r²SCAN+rVV10 gives initially unpassivated, dimerized silicon (100) in the buckled p(2×2) structure, after adsorbing 1.7 hydrogen atoms per nm² (A = 1.18 nm² per surface cell) a number of back bonds broken in the simulation cell of 0.0.
r²SCAN+rVV10 predicts that HBr-dosed m-ZrO2(-111), initially clean, at an uptake of 10.5 HBr nm⁻² (A = 1.33 nm² per surface cell) (remark: a rebuilt layer, which a real surface needn't reach) has a number of back bonds broken in the simulation cell of 17.
r²SCAN+rVV10 predicts that β-Si3N4(0001) with 6.0 NH2 per nm² and 6.0 NH per nm², after exchanging 2.0 NH2 per nm² for F (A = 1.50 nm² per surface cell) has a number of back bonds broken in the simulation cell of 0.0.
r²SCAN+rVV10 gives H-adsorbed Mo(110) (θ = 21.5 H/nm², initially adsorbate-free surface) (A = 0.84 nm² per surface cell) a number of back bonds broken in the simulation cell of 0.0.
r²SCAN+rVV10 predicts that AlN(10-10), with one NH2 on each top Al and one H on each top N, after adsorbing 1.1 HF per nm² (0.93 nm² cell) has a number of back bonds broken in the simulation cell of 0.0.
r²SCAN+rVV10 gives OH-terminated α-cristobalite SiO2(101) (4.9 single Si-OH per nm²) after uptake of 1.2 HF per nm² (A = 1.63 nm² per surface cell) a number of back bonds broken in the simulation cell of 0.0.
r²SCAN+rVV10 gives initially bare rutile TiO2(110), after adsorbing 7.8 HCl per nm² (1.15 nm² cell) (remark: a rebuilt layer, which a real surface needn't reach; sensitive to the slab's thickness) a number of back bonds broken in the simulation cell of 4.
r²SCAN+rVV10 predicts that H-adsorbed Al(111) (θ = 3.6 H/nm², initially adsorbate-free surface) (A = 0.83 nm² per surface cell) has a number of back bonds broken in the simulation cell of 0.0.